DFT results

With r²SCAN+U, we obtain for Mo5O12 in R-3c a formation energy of -1.98 eV per atom.
With DFT (r2SCAN), we obtain for rhombohedral ScVN2 in R-3m, No. 166 a shear elastic modulus of 181 GPa and a Young's modulus of 435 GPa.
With DFT (r2SCAN), we obtain for tetragonal TaNi3CuZn2Ga in P4/nmm, No. 129 a shear elastic modulus of 52.7 GPa and a Young's modulus of 144 GPa.
With G0W0 from r²SCAN (with r²SCAN's spin-orbit coupling added), we obtain for BaTiS3 in Pna21 a calculated smallest direct gap from G0W0 with spin-orbit coupling of 1.41 eV and a calculated minimum direct gap minus fundamental gap from G0W0 with spin-orbit coupling of 0.00 eV.
With r²SCAN+rVV10, we obtain for monoclinic Ag2ZnCoS3 in C2, No. 5 a magnetization M of 0.00 μB per atom.
With r²SCAN+U, we obtain for NiCo3F12 in C2/c a bulk modulus B of 39 GPa.
With DFT (r2SCAN), we obtain for tetragonal SiB24C in P-4n2, No. 118 a bulk modulus B of 210 GPa.
With DFT (r2SCAN), we obtain for orthorhombic CuSc2TaN4 in Pbcn, No. 60 a calculated bandgap energy of 1.28 eV.
Calculations on erbium cobaltite perovskite(130) surface (spin-restricted) with r²SCAN+rVV10 (remark: may be polar) yield an E_surf of 2.28 J m⁻².
With PBEsol+DMFT at 600 K, we obtain for LiCo2O4 in C2/c (double counting: following, bands: pbesol, kelvin: 600) a magnetic-ion contribution to the states at the poorer edge of that gap of 67 %.
With DFT (r2SCAN), we obtain for triclinic InNbO3 in P-1, No. 2 a formation energy of -2.25 eV per atom.
Calculations on tetragonal Ta2Fe6C(100) surface in I4/mmm, No. 139 with DFT (r2SCAN) yield a vacuum work function of 4.75 eV.
Calculations on tetragonal CaNb4O6 in P4/mmm, No. 123 with DFT (r2SCAN) yield an atomic volume of 12.6 Å^3/atom.
With DFT (r2SCAN), we obtain for tetragonal SrMg5Ge3 in P4/nmm, No. 129 a formation energy of -0.45 eV per atom.
With DFT (r2SCAN), we obtain for the (321) surface of GeF4 in I-43m an E_surf of 0.07 J m⁻².
Calculations on hexagonal SrTi2H6 in P6_3/mmc, No. 194 with DFT (r2SCAN) yield a magnetization M of 0.00 μB per atom.
Calculations on hexagonal CaScTe2 in P6_3/mmc, No. 194 with r²SCAN+rVV10 yield a shear elastic modulus of 31 GPa and a Young's modulus of 78 GPa.
Calculations on orthorhombic RuTa2O7 in Pnna, No. 52 with r²SCAN+rVV10 yield an atomic volume of 11.5 Å^3/atom.
With DFT (r2SCAN), we obtain for orthorhombic ThCo3 in Cmcm, No. 63 a crystallographic density Dx of 10.52 g/cm^3, an energy above the convex hull of competing phases of 161 meV/atom, a cohesive energy Ec of 4.97 eV per atom and a DOS at EF of 0.73 per eV per atom.
With DFT (r2SCAN), we obtain for cubic Al2C in Pa-3, No. 205 a formation energy of 0.49 eV per atom.
Calculations on hexagonal Co3Pd in P6_3/mmc, No. 194 with DFT (r2SCAN) yield a formation energy of 0.01 eV per atom.
With DFT (r2SCAN), we obtain for tetragonal Mn2TiSi in P4/mmm, No. 123 an atomic volume of 12.6 Å^3/atom.
With DFT (r2SCAN), we obtain for rhombohedral InTaF6 in R-3, No. 148 a magnetization M of 0.00 μB per atom.
With DFT (PBEsol), we obtain for tetragonal Co4Pd6Pt4Be in I4/mmm, No. 139 (remark: the magnetic order is undecided) a highest magnetic moment on any atom of 1.85 Bohr magnetons, a saturation magnetic polarisation Js of 0.51 T and a magnitude of the spin polarization at the Fermi level of 24 %.
Calculations on tetragonal MnCoAl2 in I4/mmm, No. 139 with DFT (r2SCAN) yield a shear elastic modulus of 83 GPa and a Young's modulus of 208 GPa.
With hybrid DFT (HSE06), we obtain for SrHgTa2O7 in Imma a calculated bandgap energy of 3.87 eV.
Calculations on BaHfSnTe5 in P-1 with DFT (r2SCAN) yield a formation energy of -0.93 eV per atom.
Calculations on monoclinic Mg3GaN3(010) surface in Cc, No. 9 with DFT (r2SCAN) yield an ionization potential of 3.56 eV.
Calculations on orthorhombic Ga2TiO2 in Pmma, No. 51 with DFT (r2SCAN) yield a formation energy of -1.86 eV per atom.
Calculations on triclinic Cu2CoScO5 in P-1, No. 2 with r²SCAN+U yield a magnetization M of 0.00 μB per atom.
With DFT (r2SCAN), we obtain for cubic CsRe4O12 in Im-3m, No. 229 an atomic volume of 13.1 Å^3/atom.
Calculations on triclinic Li2C2O4·6H2O in P-1, No. 2 with r²SCAN+rVV10 yield a bulk modulus B of 24 GPa.